Relaxed structures from a DFT study of an ordered monolayer of the carboxylic acid C13H26O2 (R-COOH → RCOO* + ½ H2, R = dodecyl) on bare WC(0001), ending in W

They can include metastable forms, forms that only their symmetry keeps from distorting, and reference structures, such as a clean host or a free molecule. Many lattices were held, and may come from another functional. Learned potentials proposed many of the starting structures, and made any amorphous part.

A slab (41 C, 50 H, 4 O and 20 W atoms), relaxed in rev-vdW-DF2 with the first 15 atoms held:
115
Lattice="-5.0353 -5.8142 0 2.5176 -4.3607 0 0 0 48" pbc="T T F"
W -2.518 -7.268 1
W 0 -5.814 1
W -2.518 -4.361 1
W 0 -2.907 1
W 0 0 1
C -0.839 -7.268 2.416
C -3.357 -5.814 2.416
C -0.839 -4.361 2.416
C 1.678 -2.907 2.416
C -0.839 -1.454 2.416
W -2.518 -7.268 3.833
W 0 -5.814 3.833
W -2.518 -4.361 3.833
W 0 -2.907 3.833
W 0 0 3.833
C -0.839 -7.267 5.256
C -3.355 -5.815 5.259
C -0.839 -4.36 5.256
C 1.678 -2.906 5.255
C -0.84 -1.453 5.255
W -2.515 -7.272 6.685
W -0.001 -5.814 6.681
W -2.516 -4.359 6.682
W 2.515 -4.361 6.681
W -0.001 -2.905 6.681
C -0.833 -7.267 8.118
C -3.358 -5.815 8.132
C -0.837 -4.359 8.12
C 1.669 -2.921 8.121
C -0.84 -1.457 8.11
W -2.516 -7.272 9.494
W 0.01 -5.803 9.521
W -2.524 -4.351 9.54
W -0.008 -2.926 9.524
W 0.008 -0.014 9.532
C -3.364 -5.767 11.364
H -2.835 -7.926 11.532
O -4.735 -5.769 11.535
O 0.044 -5.468 11.582
O -2.751 -4.548 11.552
O -0.051 -3.219 11.584
C -2.642 -6.93 12.044
H -1.562 -6.741 12.069
C -0.076 -4.347 12.195
C -3.154 -7.13 13.49
H 0.796 -1.502 13.455
C -0.339 -4.349 13.668
H -2.65 -9.216 13.761
H -1.444 -4.365 13.762
H -0.02 -6.467 13.924
H -3.01 -6.168 14.017
H -0.014 -3.385 14.086
C -2.434 -8.25 14.249
H -1.34 -8.113 14.158
C 0.266 -5.525 14.422
H 1.369 -5.472 14.358
C -2.819 -8.304 15.734
H 1.115 -2.566 15.826
H -1.28 -5.595 15.927
C -0.174 -5.537 15.881
H 0.065 -0.245 16.029
H -2.55 -7.348 16.221
H -2.372 -3.287 16.209
H -3.591 -5.034 16.417
H 0.094 -4.577 16.36
C -2.175 -9.462 16.505
H -0.984 -2.275 16.615
C 0.428 -6.687 16.678
C -2.559 -9.498 17.988
C 0.006 -6.685 18.144
H 1.373 -3.74 18.076
H -1.099 -6.732 18.207
H 0.293 -1.443 18.294
H -2.273 -8.544 18.467
H -2.191 -4.434 18.483
H 0.289 -5.721 18.607
H -3.35 -6.248 18.682
C -4.454 -6.299 18.766
C -1.903 -3.471 18.944
H -0.799 -3.423 18.869
C 0.192 -0.509 20.247
H 1.607 -4.927 20.333
C -2.31 -3.466 20.416
H -0.897 -7.875 20.488
H 0.538 -2.625 20.549
H -4.557 -5.366 20.72
H -1.977 -5.575 20.755
H -3.113 -7.422 20.945
H -2.025 -2.5 20.873
C 0.819 -1.667 21.026
H -0.593 -4.555 21.148
C -1.698 -4.611 21.218
C 0.427 -1.703 22.505
H -0.676 -1.771 22.591
C -2.114 -4.608 22.688
H -3.217 -4.687 22.75
H 0.804 -3.813 22.769
H -1.705 -6.703 23.034
H -4.33 -6.562 22.988
H -1.862 -3.631 23.14
H -2.87 -8.596 23.198
C 1.065 -2.864 23.269
C -1.48 -5.729 23.509
H -0.377 -5.628 23.479
C 0.651 -2.926 24.739
H -0.443 -3.021 24.837
H -3.041 -5.869 24.995
C -1.941 -5.756 24.967
H -1.483 -7.858 25.329
H 1.108 -3.786 25.255
H 0.951 -2.014 25.28
H -1.728 -4.781 25.438
C -1.282 -6.871 25.776
H -0.188 -6.737 25.807
H -1.644 -6.893 26.815

A slab (41 C, 50 H, 4 O and 20 W atoms), relaxed in rev-vdW-DF2 with the first 15 atoms held:
115
Lattice="-5.0353 -5.8142 0 2.5176 -4.3607 0 0 0 48" pbc="T T F"
W -2.518 -7.268 1
W 0 -5.814 1
W -2.518 -4.361 1
W 0 -2.907 1
W 0 0 1
C -0.839 -7.268 2.416
C -3.357 -5.814 2.416
C -0.839 -4.361 2.416
C 1.678 -2.907 2.416
C -0.839 -1.454 2.416
W -2.518 -7.268 3.833
W 0 -5.814 3.833
W -2.518 -4.361 3.833
W 0 -2.907 3.833
W 0 0 3.833
C -3.355 -8.719 5.255
C -0.84 -7.268 5.258
C -3.355 -5.814 5.258
C -0.842 -4.361 5.255
C -0.84 -1.453 5.253
W -2.517 -7.265 6.692
W -5.031 -5.812 6.68
W -0.005 -5.817 6.68
W -2.521 -4.361 6.691
W 0.001 -2.909 6.676
C -3.342 -8.727 8.116
C -0.841 -7.267 8.145
C -3.359 -5.817 8.134
C -0.846 -4.377 8.107
C -0.85 -1.443 8.103
W -0.007 -2.899 9.435
W -2.534 -7.283 9.549
W 0.024 -5.788 9.522
W -2.507 -4.344 9.544
W -0.019 -0.038 9.522
O -2.238 -7.43 11.626
O 0.281 -5.659 11.64
O 2.24 -4.527 11.634
O -2.807 -4.211 11.614
C -1.265 -8.011 12.223
C 1.252 -5.076 12.239
C -1.248 -7.991 13.727
C 1.261 -5.055 13.742
H -1.963 -4.794 13.932
H 0.553 -1.872 13.901
H -0.818 -7.016 14.024
H -2.292 -7.971 14.082
H -3.434 -5.735 14.087
H 0.221 -5.082 14.107
H 1.711 -4.105 14.071
H -0.934 -2.82 14.06
C -0.46 -1.863 14.345
C -2.978 -4.77 14.368
C -2.906 -4.624 15.888
C -0.377 -1.731 15.866
H -2.442 -3.651 16.139
H 0.091 -0.761 16.116
H -1.117 -5.807 16.169
H 1.412 -2.915 16.152
H -3.931 -4.571 16.306
H -1.402 -1.677 16.283
H -2.612 -6.716 16.37
H -0.087 -3.824 16.352
C -2.139 -5.741 16.591
C 0.388 -2.849 16.569
C -2.048 -5.544 18.103
C 0.473 -2.645 18.082
H -1.577 -4.567 18.317
H 0.944 -1.666 18.292
H -2.773 -9.636 18.381
H -0.258 -6.722 18.394
H -3.069 -5.476 18.527
H -0.549 -2.575 18.501
H -1.752 -7.625 18.627
H 0.767 -4.723 18.615
C -1.276 -6.646 18.825
C 1.244 -3.744 18.809
C -1.172 -6.42 20.332
C 1.345 -3.513 20.316
H -3.217 -8.346 20.507
H -0.7 -5.439 20.524
H -4.413 -6.135 20.613
H -1.894 -3.228 20.627
H 0.327 -3.437 20.747
H -2.189 -6.346 20.764
H -3.384 -4.131 20.882
H -0.869 -1.224 20.868
C 2.124 -4.603 21.05
C -0.391 -7.51 21.064
C -0.278 -7.264 22.568
C 2.237 -4.357 22.554
H -2.328 -9.187 22.73
H 0.194 -6.279 22.743
H -3.517 -6.973 22.848
H -0.999 -4.069 22.864
H -1.293 -7.185 23.003
H 1.222 -4.28 22.99
H -2.487 -4.968 23.142
H 0.032 -2.061 23.126
C -2.011 -3.983 23.308
C 0.507 -1.076 23.292
C -4.399 -6.63 24.794
C -1.882 -3.721 24.809
H -3.926 -5.645 24.951
H -1.408 -2.737 24.965
H -2.595 -7.815 25.086
H -0.081 -4.909 25.104
H -0.372 -0.734 25.24
H -2.89 -3.637 25.255
H 0.942 -2.878 25.436
C -3.603 -7.711 25.52
H -1.58 -5.782 25.456
C -1.088 -4.802 25.538
H -3.485 -7.483 26.591
H -0.97 -4.572 26.609

A slab (41 C, 50 H, 4 O and 20 W atoms), relaxed in rev-vdW-DF2 with the first 15 atoms held:
115
Lattice="-5.0353 -5.8142 0 2.5176 -4.3607 0 0 0 48" pbc="T T F"
W -2.518 -7.268 1
W 0 -5.814 1
W -2.518 -4.361 1
W 0 -2.907 1
W 0 0 1
C -0.839 -7.268 2.416
C -3.357 -5.814 2.416
C -0.839 -4.361 2.416
C 1.678 -2.907 2.416
C -0.839 -1.454 2.416
W -2.518 -7.268 3.833
W 0 -5.814 3.833
W -2.518 -4.361 3.833
W 0 -2.907 3.833
W 0 0 3.833
C -0.841 -7.266 5.253
C -3.358 -5.811 5.255
C -0.836 -4.36 5.257
C 1.678 -2.913 5.259
C -0.836 -1.454 5.263
W -2.518 -7.268 6.671
W -0.001 -5.815 6.682
W -2.517 -4.357 6.677
W 0.002 -2.91 6.692
W 0.003 -0.004 6.691
C -3.352 -8.714 8.116
C -0.846 -7.278 8.103
C -3.332 -5.809 8.115
C -0.844 -4.363 8.117
C -0.85 -1.464 8.174
W -2.503 -7.26 9.502
W -5.016 -5.822 9.506
W -0.064 -5.832 9.528
W -2.527 -4.38 9.517
W 0.04 -2.927 9.502
O -0.053 -1.372 11.168
O 0.22 -6.051 11.535
C 1.223 -5.168 11.497
O -2.436 -6.986 11.572
O -2.544 -4.727 11.599
C -2.453 -5.861 12.187
H -3.016 -9.193 12.42
H 0.267 -3.584 12.517
C 1.228 -4.126 12.6
C -2.352 -5.897 13.681
H -1.3 -6.146 13.919
H -2.945 -6.759 14.032
C 1.348 -4.705 14.027
H -2.171 -3.77 14.026
H -1.303 -8.739 14.105
H 0.697 -5.592 14.132
H -0.137 -0.691 14.211
C -2.78 -4.619 14.386
H -0.107 -3.349 14.859
H 1.537 -2.719 14.854
C 0.946 -3.635 15.049
C -2.667 -4.773 15.899
H -3.212 -5.686 16.212
H -1.61 -4.95 16.177
H -1.743 -7.76 16.391
H -0.135 -7.03 16.399
C 1.099 -3.997 16.529
C -0.691 -7.945 16.682
H 0.551 -4.934 16.75
H 2.16 -4.206 16.762
H -3.916 -7.751 17.187
H -0.481 -2.672 17.171
C 0.576 -2.872 17.43
C -3.127 -3.792 18.191
H -3.657 -4.729 18.455
H -2.073 -3.953 18.487
H -2.248 -6.837 18.7
H -0.663 -6.063 18.738
C 0.679 -3.125 18.936
C -1.195 -7 18.998
H 0.148 -4.063 19.192
H 1.735 -3.291 19.219
H -4.411 -6.849 19.495
H -0.957 -1.813 19.463
C 0.098 -1.973 19.76
C -1.118 -7.227 20.505
H -1.645 -8.169 20.759
H -2.582 -3.026 20.801
H -2.761 -5.92 21.031
H -1.179 -5.142 21.068
C -1.707 -6.082 21.323
C 0.169 -2.176 21.275
H -0.365 -3.106 21.549
H 1.22 -2.336 21.579
H -4.923 -5.888 21.785
H 1.047 -5.209 21.754
C -0.42 -1.005 22.063
C -1.62 -6.321 22.828
H -2.156 -7.257 23.08
H -0.565 -6.499 23.11
H -3.233 -4.987 23.391
H -1.635 -4.242 23.415
C -0.361 -1.179 23.582
C -2.178 -5.175 23.667
H -0.905 -2.1 23.87
H 0.687 -1.34 23.897
H 0.526 -4.195 24.024
H -2.922 -9.246 24.052
C 1.571 -4.351 24.345
C -2.076 -5.431 25.17
H -2.678 -6.322 25.427
H -1.033 -5.693 25.42
H -1.04 -8.311 25.788
H -1.88 -3.363 25.816
C 1.627 -4.511 25.864
C -2.519 -4.24 26.015
H 1.066 -5.402 26.193
H 0.147 -0.267 26.216
H 1.194 -3.638 26.379
H -2.458 -4.459 27.093

A slab (15 C and 20 W atoms), relaxed in rev-vdW-DF2 with the first 15 atoms held:
35
Lattice="-5.0353 -5.8142 0 2.5176 -4.3607 0 0 0 48" pbc="T T F"
W -2.518 -7.268 1
W 0 -5.814 1
W -2.518 -4.361 1
W 0 -2.907 1
W 0 0 1
C -0.839 -7.268 2.416
C -3.357 -5.814 2.416
C -0.839 -4.361 2.416
C 1.678 -2.907 2.416
C -0.839 -1.454 2.416
W -2.518 -7.268 3.833
W 0 -5.814 3.833
W -2.518 -4.361 3.833
W 0 -2.907 3.833
W 0 0 3.833
C -3.356 -8.721 5.261
C -0.839 -7.268 5.262
C -3.356 -5.814 5.261
C -0.838 -4.36 5.262
C -0.839 -1.453 5.261
W -2.517 -7.268 6.684
W 0 -5.814 6.684
W -2.517 -4.361 6.684
W 0 -2.907 6.685
W 0 0 6.684
C -0.84 -7.267 8.127
C -3.357 -5.815 8.128
C -0.839 -4.361 8.128
C 1.678 -2.907 8.128
C -0.839 -1.453 8.128
W -2.518 -7.268 9.488
W -0.001 -5.815 9.488
W -2.517 -4.361 9.488
W 0 -2.906 9.488
W 0 0 9.489

A slab (22 C, 25 H, 2 O and 12 W atoms), relaxed in rev-vdW-DF2 with the first 9 atoms held:
61
Lattice="-2.5176 -4.3607 0 2.5176 -4.3607 0 0 0 48" pbc="T T F"
W 0 -5.814 1
W 0 -2.907 1
W 0 0 1
C -0.839 -4.361 2.416
C 1.678 -2.907 2.416
C -0.839 -1.454 2.416
W 0 -5.814 3.833
W 0 -2.907 3.833
W 0 0 3.833
C -0.838 -7.267 5.258
C -0.839 -4.363 5.261
C -0.839 -1.454 5.257
W 0.002 -5.818 6.683
W 2.513 -4.362 6.68
W 0.003 -2.904 6.678
C -0.838 -4.364 8.13
C 1.677 -2.911 8.119
C -0.831 -1.453 8.115
W -0.004 -5.814 9.496
W -0.003 -2.913 9.531
W 0.004 -0.01 9.539
C -0.921 -4.341 11.364
H 0.648 -5.938 11.508
O -2.279 -4.265 11.547
O -0.237 -3.15 11.515
C -0.268 -5.53 12.06
H -1.001 -6.339 12.18
H 0.972 -4.239 13.28
C 0.301 -5.098 13.431
H -0.622 -2.173 13.538
H -0.558 -4.745 14.035
C 1.054 -6.201 14.167
H 0.402 -7.086 14.306
H 2.15 -4.78 15.367
C 1.587 -5.723 15.518
H 0.821 -2.626 15.512
H 0.746 -5.468 16.192
C -0.012 -2.376 16.197
H -0.563 -3.324 16.36
H -1.438 -5.281 17.365
H -0.168 -7.451 17.483
C 0.555 -1.883 17.527
C 1.516 -2.875 18.179
H -0.275 -1.659 18.224
H 0.996 -3.842 18.331
H 0.081 -5.783 19.364
C -0.44 -6.75 19.514
H -1.156 -3.587 19.478
C 0.518 -7.745 20.166
H 1.242 -2.174 20.208
H 0 -8.716 20.296
H -0.933 -1.952 21.393
H 0.345 -4.117 21.483
C -1.456 -2.921 21.518
H 0.217 -7.083 22.206
C -0.507 -3.929 22.164
H -1.028 -4.899 22.267
C 0.011 -3.479 23.529
H 0.547 -2.517 23.453
H 0.706 -4.216 23.963
H -0.819 -3.339 24.241

A slab (22 C, 25 H, 2 O and 12 W atoms), relaxed in rev-vdW-DF2 with the first 9 atoms held:
61
Lattice="-2.5176 -4.3607 0 2.5176 -4.3607 0 0 0 48" pbc="T T F"
W 0 -5.814 1
W 0 -2.907 1
W 0 0 1
C -0.839 -4.361 2.416
C 1.678 -2.907 2.416
C -0.839 -1.454 2.416
W 0 -5.814 3.833
W 0 -2.907 3.833
W 0 0 3.833
C -0.838 -7.269 5.256
C 1.678 -5.814 5.256
C -0.84 -4.36 5.256
W 0.001 -5.814 6.683
W 2.517 -4.362 6.682
W 0 -2.906 6.681
C -0.836 -4.361 8.117
C 1.677 -2.907 8.122
C -0.845 -1.463 8.123
W -0.012 -5.81 9.547
W -2.499 -4.349 9.488
W -0.001 -2.917 9.536
C 0.85 -7.149 11.404
O -0.303 -2.783 11.526
H 0.239 -0.578 11.504
O 0.25 -5.934 11.554
C 0.139 -8.31 12.071
H 1.59 -3.715 12.185
H -0.652 -4.417 13.293
C -1.73 -4.247 13.443
H 0.308 -1.977 13.551
H -1.839 -3.326 14.049
C 0.188 -1.079 14.178
H 1.614 -5.3 14.313
H -0.558 -5.693 15.385
C -1.657 -5.673 15.53
H 0.641 -3.461 15.509
H -1.856 -4.822 16.209
C 0.432 -2.618 16.196
H -0.666 -2.618 16.346
H -0.293 -7.201 17.383
H 0.988 -5.029 17.48
C 1.127 -2.872 17.533
C 0.747 -4.203 18.177
H 0.898 -2.045 18.232
H -0.351 -4.241 18.319
H 0.02 -0.044 19.375
C 1.439 -4.446 19.517
H -1.206 -2.245 19.476
C 1.061 -5.776 20.165
H 1.197 -3.617 20.209
H -0.039 -5.818 20.295
H 0.319 -1.619 21.391
H -0.914 -3.812 21.479
C -0.782 -1.655 21.516
H 1.484 -5.186 22.205
C -1.176 -2.982 22.162
H 0.242 -7.378 22.268
H 0.578 -3.195 23.444
C -0.522 -3.207 23.524
H -0.815 -4.176 23.961
H -0.809 -2.416 24.236

A slab (22 C, 25 H, 2 O and 12 W atoms), relaxed in rev-vdW-DF2 with the first 9 atoms held:
61
Lattice="-2.5176 -4.3607 0 2.5176 -4.3607 0 0 0 48" pbc="T T F"
W 0 -5.814 1
W 0 -2.907 1
W 0 0 1
C -0.839 -4.361 2.416
C 1.678 -2.907 2.416
C -0.839 -1.454 2.416
W 0 -5.814 3.833
W 0 -2.907 3.833
W 0 0 3.833
C -0.84 -4.36 5.257
C 1.679 -2.907 5.256
C -0.839 -1.453 5.257
W -0.001 -5.815 6.684
W -2.517 -4.361 6.684
W 0 -2.908 6.683
C -0.825 -7.268 8.118
C 1.67 -5.802 8.127
C -0.845 -4.375 8.117
W -0.004 -2.903 9.448
W -0.001 -5.815 9.541
W 2.516 -4.361 9.538
O 2.249 -4.549 11.626
O 0.295 -5.686 11.657
C 1.284 -5.123 12.245
C 1.342 -5.089 13.746
H 1.368 -2.924 13.684
H -0.128 -0.913 14.033
H 0.715 -5.894 14.162
H -0.186 -3.61 14.201
C 0.91 -3.719 14.303
H -0.075 -8.023 15.815
H -1.211 -5.753 15.751
C 1.341 -3.555 15.761
H 0.93 -4.385 16.369
C 0.945 -2.221 16.391
H -0.159 -2.129 16.41
H 0.09 -6.474 17.768
C -1.015 -6.396 17.802
H -1.095 -4.235 17.776
C -1.404 -5.064 18.442
H 1.164 -2.869 18.448
H 0.01 -0.636 18.512
H 0.315 -4.909 19.746
C -0.789 -4.852 19.825
H -0.897 -2.691 19.796
H -1.084 -5.685 20.492
C -1.181 -3.524 20.469
H 0.233 -7.832 20.56
H 0.556 -3.351 21.748
C -0.547 -3.305 21.842
H -0.661 -1.144 21.826
H -0.826 -4.142 22.511
C -0.943 -1.982 22.493
H 0.471 -6.294 22.582
H 0.787 -1.808 23.778
H 2.074 -3.947 23.864
C -0.315 -1.763 23.871
C 1.793 -4.797 24.507
H -0.597 -2.599 24.537
H 0.701 -4.75 24.653
H 2.269 -4.648 25.489

A slab (22 C, 25 H, 2 O and 12 W atoms), relaxed in rev-vdW-DF2 with the first 9 atoms held:
61
Lattice="-2.5176 -4.3607 0 2.5176 -4.3607 0 0 0 48" pbc="T T F"
W 0 -5.814 1
W 0 -2.907 1
W 0 0 1
C -0.839 -4.361 2.416
C 1.678 -2.907 2.416
C -0.839 -1.454 2.416
W 0 -5.814 3.833
W 0 -2.907 3.833
W 0 0 3.833
C -0.84 -4.36 5.257
C 1.679 -2.908 5.256
C -0.838 -1.453 5.257
W 0.001 -5.815 6.683
W 0.001 -2.907 6.684
W -0.001 -0.001 6.684
C -0.848 -4.349 8.126
C 1.673 -2.921 8.117
C -0.826 -1.454 8.118
W -0.005 -5.808 9.448
W 2.517 -4.361 9.541
W -0.003 -2.907 9.539
O -0.293 -3.057 11.63
O -2.246 -4.193 11.653
C -1.289 -3.583 12.244
H -0.754 -6.839 13.663
C -1.328 -3.431 13.742
H -0.661 -2.591 13.99
H -0.875 -4.334 14.2
C -0.211 -7.55 14.314
H 1.721 -4.126 14.283
C -0.132 -7.001 15.74
H 0.468 -6.069 15.728
H 0.455 -1.663 15.724
H 0.431 -7.708 16.382
C 1.033 -2.342 16.382
H 0.438 -3.274 16.451
H -0.769 -5.134 17.685
H 1.736 -5.101 17.736
C -1.363 -6.066 17.767
H -0.781 -6.734 18.432
C -0.191 -1.386 18.416
H -0.777 -2.32 18.527
H -2 -4.124 19.659
H 0.512 -4.11 19.748
C -0.062 -0.701 19.776
C 1.112 -4.745 20.429
H 0.536 -1.339 20.455
H 0.535 -5.683 20.551
H -0.7 -7.472 21.661
C 1.245 -4.052 21.785
H -0.704 -3.109 21.774
C -0.097 -3.745 22.447
H 1.851 -4.685 22.461
H -0.668 -4.686 22.565
H 0.591 -2.112 23.688
H 0.571 -6.508 23.823
C 0.034 -3.06 23.809
H 0.651 -3.69 24.476
C -1.316 -2.782 24.467
H -1.868 -3.72 24.646
H -1.203 -2.271 25.436

A slab (9 C and 12 W atoms), relaxed in rev-vdW-DF2 with the first 9 atoms held:
21
Lattice="-2.5176 -4.3607 0 2.5176 -4.3607 0 0 0 48" pbc="T T F"
W 0 -5.814 1
W 0 -2.907 1
W 0 0 1
C -0.839 -4.361 2.416
C 1.678 -2.907 2.416
C -0.839 -1.454 2.416
W 0 -5.814 3.833
W 0 -2.907 3.833
W 0 0 3.833
C -0.84 -4.361 5.261
C 1.679 -2.907 5.261
C -0.839 -1.454 5.261
W 0 -5.814 6.684
W 0 -2.907 6.684
W 0 0 6.684
C -0.839 -4.361 8.127
C 1.678 -2.907 8.128
C -0.84 -1.454 8.128
W 0.001 -5.816 9.488
W -2.517 -4.361 9.488
W -0.001 -2.907 9.488

A slab (47 C, 50 H, 4 O and 28 W atoms), relaxed in rev-vdW-DF2 with the first 21 atoms held:
129
Lattice="-7.5529 -7.2678 0 2.5176 -4.3607 0 0 0 48" pbc="T T F"
W -5.035 -8.721 1
W -2.518 -7.268 1
W -5.035 -5.814 1
W 0 -5.814 1
W -2.518 -4.361 1
W 0 -2.907 1
W 0 0 1
C -3.357 -8.721 2.416
C -5.874 -7.268 2.416
C -0.839 -7.268 2.416
C -3.357 -5.814 2.416
C -0.839 -4.361 2.416
C 1.678 -2.907 2.416
C -0.839 -1.454 2.416
W -5.035 -8.721 3.833
W -2.518 -7.268 3.833
W -5.035 -5.814 3.833
W 0 -5.814 3.833
W -2.518 -4.361 3.833
W 0 -2.907 3.833
W 0 0 3.833
C -3.359 -8.725 5.26
C -5.876 -7.268 5.263
C -0.839 -7.268 5.255
C -3.359 -5.815 5.257
C -0.838 -4.36 5.256
C 1.679 -2.907 5.262
C -0.838 -1.452 5.263
W -5.033 -11.623 6.695
W -5.041 -8.722 6.693
W -2.52 -7.269 6.678
W -5.038 -5.818 6.692
W 0.002 -5.812 6.68
W -2.516 -4.361 6.676
W 0.003 -2.908 6.686
C -3.362 -8.742 8.113
C -0.835 -7.257 8.102
C -3.367 -5.814 8.113
C -0.829 -4.354 8.111
C 1.678 -2.906 8.126
C -0.834 -1.446 8.134
C -5.878 -7.269 8.165
W -2.49 -7.273 9.45
W -4.984 -8.73 9.532
W -0.048 -5.82 9.503
W -2.519 -4.377 9.46
W -0.031 -2.902 9.548
W -5.006 -5.788 9.56
W 2.469 -4.363 9.565
H -0.517 -5.526 11.448
C -0.784 -1.538 11.381
O -0.154 -0.317 11.547
O -4.96 -8.392 11.566
O -5.149 -6.157 11.638
O -0.001 -2.644 11.567
H -2.265 -3.757 11.832
C 0.362 -5.97 12.061
C -5.167 -7.304 12.211
H -1.151 -7.398 12.634
C -2.563 -2.982 12.584
H 0.378 -5.2 12.858
H -5.683 -9.53 13.525
H -2.254 -5.494 13.552
C -5.474 -7.395 13.679
H -6.528 -7.073 13.767
C -1.96 -3.386 13.928
H -0.857 -3.391 13.853
H -4.879 -6.637 14.217
C -5.294 -8.798 14.256
H -4.215 -9.016 14.367
C -2.481 -4.76 14.351
H -3.587 -4.72 14.402
H -2.223 -2.632 14.696
H -2.316 -7.358 15.224
H 1.432 -3.873 15.401
H 0.461 -1.539 15.452
C -6.009 -8.993 15.591
H -0.832 -5.341 15.633
C -1.936 -5.278 15.681
C -2.52 -6.643 16.045
H -3.623 -6.559 16.101
C 1.749 -3.128 16.16
H -4.723 -10.571 16.321
H -5.666 -8.241 16.33
H -2.161 -4.552 16.487
H -4.953 -4.93 16.874
H -0.907 -7.33 17.316
H 0.946 -5.54 17.299
H -0.089 -3.235 17.297
C -2.008 -7.224 17.36
C 0.995 -3.382 17.463
C -2.644 -8.574 17.693
H -3.746 -8.459 17.716
C 1.237 -4.774 18.046
H -2.21 -6.511 18.183
H 1.289 -2.618 18.211
H -0.196 -0.557 18.215
H -5.174 -6.867 18.561
H -3.595 -4.946 18.995
C -4.693 -4.805 19.021
H -0.606 -4.894 19.169
H -2.017 -2.824 19.206
C 0.479 -5.024 19.348
H -3.95 -10.348 19.384
C -5.37 -6.131 19.366
H -2.367 -8.438 19.833
C -1.787 -2.042 19.956
H 0.754 -4.245 20.088
H -0.711 -2.154 20.185
H -5.463 -8.78 20.276
H -3.82 -6.866 20.68
C -4.916 -6.711 20.706
H -1.17 -6.589 20.966
C -5.617 -8.021 21.062
H -2.472 -4.457 21.144
H -6.704 -7.869 21.167
C -0.093 -6.658 21.218
H -5.098 -5.964 21.502
H 0.095 -5.847 21.948
C -2.331 -3.644 21.881
H -5.243 -8.44 22.011
H -1.267 -3.691 22.183
H -1.76 -8.251 22.786
H -3.042 -6.086 23.103
C -3.216 -3.91 23.1
C -2.91 -5.237 23.792
H -3.101 -3.08 23.821
H -1.867 -5.264 24.148
H -3.566 -5.402 24.661

A slab (47 C, 50 H, 4 O and 28 W atoms), relaxed in rev-vdW-DF2 with the first 21 atoms held:
129
Lattice="-5.0353 5.8142 0 -2.5176 -7.2678 0 0 0 48" pbc="T T F"
W -2.518 -4.361 1
W -5.035 -2.907 1
W -2.518 -1.454 1
W -5.035 0 1
W 0 0 1
W -2.518 1.454 1
W -5.035 2.907 1
C -3.357 -5.814 2.416
C -3.357 -2.907 2.416
C -5.875 -1.454 2.416
C -0.839 -1.454 2.416
C -3.357 0 2.416
C -5.875 1.454 2.416
C -3.357 2.907 2.416
W -2.518 -4.361 3.833
W -5.035 -2.907 3.833
W -2.518 -1.454 3.833
W -5.035 0 3.833
W 0 0 3.833
W -2.518 1.454 3.833
W -5.035 2.907 3.833
C -3.355 -5.812 5.257
C -3.355 -2.909 5.259
C -5.874 -1.451 5.257
C -0.838 -1.455 5.26
C -3.357 -0.001 5.257
C -5.873 1.454 5.264
C -3.361 2.908 5.257
W -2.513 -4.359 6.694
W -5.032 -2.905 6.68
W -2.517 -1.457 6.686
W -5.039 0.006 6.688
W 0 -0.001 6.683
W -2.52 1.453 6.678
W -5.04 2.906 6.697
C -3.352 -5.807 8.1
C -3.34 -2.904 8.129
C -0.851 -1.468 8.133
C -5.865 -1.438 8.109
C -3.364 -0.016 8.114
C -3.375 2.906 8.1
C -5.87 1.45 8.17
W -5.059 -2.931 9.448
W -7.549 -1.455 9.466
W -2.529 -1.401 9.535
W -5.01 -0.033 9.541
W -2.499 1.462 9.45
W -2.564 -4.37 9.553
W -5.006 2.926 9.577
O -2.234 -4.212 11.579
O -2.801 -1.335 11.635
O -4.747 -0.184 11.662
O -5.312 2.694 11.665
C -3.797 -0.816 12.249
C -6.277 2.079 12.234
H -4.267 -3.184 13.287
H -6.798 -0.239 13.401
H -5.736 -2.246 13.57
H -3.142 -5.028 13.739
C -3.904 -1.087 13.722
C -6.285 1.826 13.72
C -4.7 -2.392 13.927
C -2.101 -5.223 14.047
H -2.887 -1.192 14.137
H -5.239 1.719 14.054
H -1.644 -3.087 14.231
H -4.408 -0.251 14.23
H -2.774 2.39 14.919
H -0.157 -0.425 15.004
C -4.702 -2.849 15.385
H -1.501 0.633 15.432
H -4.114 3.45 15.358
C -2.084 -5.674 15.505
C -3.069 3.195 15.62
H -3.666 -3.072 15.702
C -0.463 0.37 15.713
H -6.087 -0.1 15.822
H -5.045 -2.021 16.035
H -2.419 -4.853 16.167
H -1.103 -2.184 16.61
H -3.686 0.671 16.586
H -2.417 -1.096 17.067
C -0.451 -0.187 17.136
H -4.982 1.773 17.058
C -3.016 2.673 17.055
H -4.494 -4.875 17.308
C -1.381 -1.386 17.328
C -3.941 1.482 17.297
H -6.972 -1.928 17.412
H -0.739 0.612 17.846
H -3.283 3.49 17.753
H -2.027 -3.944 18.254
H -4.565 -1.056 18.252
H -3.326 -2.841 18.709
C -1.353 -1.948 18.749
H -5.857 0.053 18.717
C -3.884 0.942 18.725
C -2.291 -3.136 18.964
C -4.819 -0.243 18.961
H -2.845 0.648 18.967
H -5.354 3.569 19.005
H -4.138 1.754 19.433
H -1.617 -1.144 19.462
H -2.903 -5.689 19.908
H -5.429 -2.789 19.914
H -4.216 -4.598 20.353
C -2.252 -3.684 20.391
H -6.736 -1.694 20.365
C -4.769 -0.786 20.389
C -3.178 -4.88 20.613
C -5.698 -1.978 20.619
H -3.731 -1.076 20.635
H -6.25 1.84 20.642
H -2.517 -2.878 21.102
H -5.029 0.024 21.099
H -1.223 -0.193 21.549
H -3.748 2.714 21.558
C -3.138 -5.424 22.042
C -5.652 -2.519 22.049
H -2.567 0.851 22.054
H -5.084 3.762 22.077
C -1.507 0.615 22.243
H -2.092 -5.671 22.301
H -4.606 -2.768 22.305
C -4.024 3.522 22.256
H -3.441 -4.627 22.745
H -5.95 -1.72 22.752
H -1.429 0.218 23.267
H -3.938 3.123 23.279
